HfRh2 (space group Cmmm, orthorhombic) | r²SCAN | Im ε_inter at ħω = 3 eV: 21 | Im ε_inter at ħω = 5 eV: 13
MgSiO3 perovskite | r²SCAN | E_g (r2SCAN, no SOC): 6.88 eV; vs experiment: MgSiO3 (enstatite, Pbca): band gap = 8.8 eV (300 K, normal-incidence specular reflectance)
C8H18ClLiN2O4 (space group Fdd2, orthorhombic) | r²SCAN+rVV10 shifted to the HSE06 gap | RI (long-wavelength limit): 1.55 | electronic dielectric constant: 2.41 | refractive index at 589 nm: 1.57 | birefringence Δn at long wavelengths: 0.028 | optical birefringence at 589 nm: 0.029 | Abbe no.: 57
Pd6Au5Ge (space group Immm, orthorhombic) | r²SCAN | electric field gradient V_zz at Ge: 4.74 ×10²¹ V/m² | electric field gradient asymmetry η at the germanium nucleus: 0.09 | size of the Ge NMR quadrupolar coupling C_Q: 22.5 MHz | highest zero-field quadrupole resonance frequency of the Ge nuclei: 3.74 MHz
AgFe2S3 (space group P21/c) | r²SCAN | bulk modulus K: 51 GPa
Rb2CeNpS6 (space group Fm-3m, cubic) | HSE06 | computed E_g (direct): 0.80 eV
Pd5Pt6Zn (space group Immm, orthorhombic) | r²SCAN | Im ε_inter at ħω = 3 eV: 11 | Im ε_inter at ħω = 5 eV: 4.4
CaCu2AgAl2 (space group Cmmm, orthorhombic) | r²SCAN | plasma energy ħω_p: 5.31 eV | root mean square (RMS) electron velocity on the Fermi surface: 8.81 ×10⁵ m/s | resistivity–mean free path product (ρλ): 16.2 ×10⁻¹⁶ Ω m² | min. plasma freq.: 3.83 eV | plasma frequency along the direction where it is highest: 6.52 eV | ρλ product along the best axis: 11.6 ×10⁻¹⁶ Ω m²
EuPb3 (space group Pm-3m) | r²SCAN | plasma energy ħω_p: 3.65 eV | root mean square (RMS) electron velocity on the Fermi surface: 7.32 ×10⁵ m/s | resistivity–mean free path product (ρλ): 29.2 ×10⁻¹⁶ Ω m²
CuAl (space group I41/amd) | r²SCAN | density of states at the Fermi energy: 0.33 per eV per atom
KLiCuBr3 (space group C2/m, monoclinic) | r²SCAN+rVV10 shifted to the HSE06 gap | refractive index at 589 nm for light polarized along b: 1.75 | 589 nm refractive index along an indicatrix axis inclined at 11° to a: 1.77 | refractive index at 30° from [001] at a wavelength of 589 nm: 1.79
C6H16N2S4W (space group P-1, triclinic) | r²SCAN+rVV10 | electric field gradient V_zz at W: 4.35 ×10²¹ V/m² | electric field gradient asymmetry η at the tungsten nucleus: 0.51